Simulation summary

Task: estimate the r²SCAN result for GaAl3O6 (space group C2/m).
Answer: ρ 4.27 g/cc, energy relative to competing phases 12 meV atom⁻¹ and cohesive energy 6.06 eV atom⁻¹

Task: estimate the vdW-DF-cx result for Bi2Hf2N (space group I4/mmm).
Answer: ρ 10.71 g/cc, energy relative to competing phases 388 meV atom⁻¹ and total DOS at the Fermi energy 0.38 per eV per atom

Task: estimate the PBEsol result for Sn3Ca (space group Pm-3m).
Answer: ρ 6.38 g/cc, energy relative to competing phases -47 meV atom⁻¹ and total DOS at the Fermi energy 0.25 per eV per atom
In experiments on it, the density is 6.01 g/cm³ (273 K).

Task: estimate the r²SCAN result for TcTa7LaSr15O24N8 (space group P1).
Answer: ρ 6.70 g/cc, energy relative to competing phases 60 meV atom⁻¹ and cohesive energy 6.26 eV atom⁻¹

Task: estimate the r²SCAN result for Mn4Cu3NaO12 (space group Im-3).
Answer: ρ 5.71 g/cc, energy relative to competing phases 12 meV atom⁻¹, cohesive energy 4.58 eV atom⁻¹ and total DOS at the Fermi energy 0.29 per eV per atom

Task: estimate the r²SCAN result for ordered Ba0.5Ca0.5Th5P6 (space group P6_3/mmc).
Answer: ρ 7.64 g/cc, energy relative to competing phases 6 meV atom⁻¹, cohesive energy 6.03 eV atom⁻¹ and total DOS at the Fermi energy 0.44 per eV per atom

Q: What does r²SCAN give for SnGe2O5 (space group Pbam)?
A: The ρ is 6.14 g/cc, the energy relative to competing phases is 184 meV atom⁻¹ and the cohesive energy is 4.69 eV atom⁻¹.

Task: estimate the r²SCAN result for CdCaTeO5 (space group C2).
Answer: ρ 5.73 g/cc, energy relative to competing phases 23 meV atom⁻¹ and cohesive energy 4.26 eV atom⁻¹

Q: What does r²SCAN give for Sc5Hf2Ta3Os10 (space group R-3m)?
A: The ρ is 15.40 g/cc, the energy relative to competing phases is -1 meV atom⁻¹, the cohesive energy is 7.52 eV atom⁻¹ and the total DOS at the Fermi energy is 0.22 per eV per atom.

Q: What does r²SCAN give for PbTb2O (space group P4/nmm)?
A: The ρ is 9.94 g/cc, the energy relative to competing phases is 8 meV atom⁻¹ and the total DOS at the Fermi energy is 0.20 per eV per atom.

Q: What does r²SCAN give for ZnBeS2 (space group R3m)?
A: The ρ is 3.38 g/cc, the energy relative to competing phases is 50 meV atom⁻¹ and the cohesive energy is 3.83 eV atom⁻¹.

Task: estimate the r²SCAN result for Lu2Hf2O7 (space group C2/m).
Answer: ρ 7.92 g/cc, energy relative to competing phases 129 meV atom⁻¹ and cohesive energy 7.47 eV atom⁻¹
In experiments on Lu2Hf2O7 (defect-fluorite, Fm-3m), the density is 9.95 g/cm³.